When a (112̄0) slab of wurtzite CdS [P6₃mc] (10.3 Å film) is calculated with PBEsol, the mean distance to the nearest neighbour is 2.484 Å, the distance between the film's outermost nuclei is 8.554 Å and the shortest distance between two atoms is 2.438 Å.